First-principles data

The (010) facet of RhPtO4 in Cmmm (film thickness 9.6 Å) was studied in SevenNet-0 (machine-learned potential), where its γ_surf equals 0.78 J/m^2.
The (001) facet of rutile RuO2 (film thickness 6.2 Å) was studied in DFT (PBEsol), where its γ_surf equals 1.97 J/m^2.
Within rigid-ion Morse (force field), the (110) facet of B3 ZnO (film thickness 9.7 Å) is found to have a γ_surf of 1.29 J/m^2.
The (100) facet of ordered Mg0.2Zn0.8O in C2/m (film thickness 8.7 Å) was studied in DFT-LDA (remark: doubtful: it includes the strain energy of another functional's geometry), where its γ_surf equals 2.70 J/m^2.
Within DFT (PBEsol), the (001) facet of lautite (CuAsS) (film thickness 5.4 Å) is found to have a γ_surf of 0.96 J/m^2.
The (0001) surface of alpha-quartz SiO2 in P3121 (9.1 Å film) was studied in DFT (PBE) (remark: doubtful: it includes the strain energy of another functional's geometry), where its γ_surf equals 2.29 J/m^2. In the lab, SiO2 (quartz, P3121) shows a mean surface energy of 0.78 J/m² (powder).
The (11-20) facet of delafossite PdCoO2 (film thickness 8.4 Å) was studied in DFT-LDA, where its γ_surf equals 2.06 J/m^2.
The (11-20) facet of SrTiNi2Sb2 in R3m (film thickness 8.6 Å) was studied in DFT (PBE), where its γ_surf equals 1.03 J/m^2.
The (110) facet of cubic AlN in F-43m (film thickness 9.3 Å) was studied in BLYP (remark: doubtful: it includes the strain energy of another functional's geometry), where its γ_surf equals 2.26 J/m^2.
Within RPBE, the (0001) facet of hexagonal close-packed Ti (film thickness 18.6 Å) (remark: doubtful: it includes the strain energy of another functional's geometry) is found to have a γ_surf of 1.87 J/m^2. Experimentally, Ti (P63/mmc) has a mean surface energy of 1.7 J/m².
The (110) facet of B2 ScRu in Pm-3m (film thickness 13.4 Å) was studied in DFT (PBEsol), where its γ_surf equals 2.03 J/m^2.
The (100) surface of Li2CaSiO4 in I-42m (10.0 Å film) was studied in BLYP+D3(BJ) (remark: doubtful: it includes the strain energy of another functional's geometry), where its γ_surf equals 1.78 J/m^2.
Within DFT (PBE), the (010) surface of PtPdGeSi in P21/m (3.6 Å film) (remark: doubtful: it includes the strain energy of another functional's geometry) is found to have a γ_surf of 0.90 J/m^2.
Within DFT-LDA, the (100) facet of In3Ga2PAs4 in Imm2 (film thickness 4.2 Å) (remark: doubtful: it includes the strain energy of another functional's geometry) is found to have a γ_surf of 0.58 J/m^2.
The (0001) facet of C40 TaGe2 (film thickness 13.5 Å) was studied in SevenNet-l3i5 (machine-learned potential), where its γ_surf equals 1.31 J/m^2.
Within SevenNet-0 (machine-learned potential), the (11-20) surface of MgHgSeTe in R3m (11.1 Å film) is found to have a γ_surf of 0.21 J/m^2.
The (100) facet of InScO3 in C2/m (film thickness 17.5 Å) was studied in vdW-DF-C09 (remark: doubtful: it includes the strain energy of another functional's geometry), where its γ_surf equals 1.34 J/m^2.
Within DFT (PBEsol), the (001) facet of LaLuO3 in Pnma (film thickness 11.6 Å) is found to have a γ_surf of 1.21 J/m^2.
Within MACE-MPA-0 (machine-learned potential), the (110) facet of MoSi2-type Ti2Zn (film thickness 10.6 Å) is found to have a γ_surf of 1.56 J/m^2.
The (10-10) facet of WZ InP (film thickness 14.5 Å) was studied in MACE-MPA-0 (machine-learned potential), where its γ_surf equals 0.52 J/m^2. Experimentally, InP (F-43m) has a surface energy of 0.86 J/m² ((110) face, fracture surface energy).
Within r2SCAN meta-GGA, the (10-10) facet of Ti2CN in R-3m (film thickness 3.5 Å) is found to have a γ_surf of 2.91 J/m^2.
The (11-20) facet of LiBiO3 in R-3c (film thickness 10.8 Å) was studied in SevenNet-0 (machine-learned potential), where its γ_surf equals 0.91 J/m^2.
The (11-20) surface of LaAlH6 in R-3m (9.7 Å film) was studied in PET-OMAD-S (machine-learned potential), where its γ_surf equals 0.25 J/m^2.
Within MACE-MPA-0 (machine-learned potential), the (0001) facet of ilmenite-type ZnSnO3 in R-3 (film thickness 9.5 Å) is found to have a γ_surf of 0.48 J/m^2.
The (001) facet of tetragonal CsO2 (film thickness 10.7 Å) was studied in DFT (PBE), where its γ_surf equals 0.12 J/m^2.
Within SevenNet-0 (machine-learned potential), the (001) facet of Ni2Ge in Pnma (film thickness 10.9 Å) is found to have a γ_surf of 1.42 J/m^2.
Within DFT (PBE), the (11-20) facet of WMo2N3 in P-6m2 (film thickness 5.7 Å) (remark: doubtful: it includes the strain energy of another functional's geometry) is found to have a γ_surf of 1.81 J/m^2.
The (100) surface of La3Ni2B2N3 in I4/mmm (7.4 Å film) was studied in DFT (PBEsol), where its γ_surf equals 1.60 J/m^2.
The (001) surface of AuAl in Pnma (9.4 Å film) was studied in DFT-LDA (remark: doubtful: it includes the strain energy of another functional's geometry), where its γ_surf equals 1.43 J/m^2.
The (110) facet of delta-HfN (film thickness 9.5 Å) was studied in DFT (PBE) (remark: doubtful: it includes the strain energy of another functional's geometry), where its γ_surf equals 2.62 J/m^2.
Within DFT (PBE), the (10-10) facet of PbSn2SSe2 in P-3m1 (film thickness 14.5 Å) is found to have a γ_surf of 0.33 J/m^2.
The (100) facet of matlockite-type SrFBr in P4/nmm (film thickness 10.5 Å) was studied in DFT (PBEsol), where its γ_surf equals 0.48 J/m^2.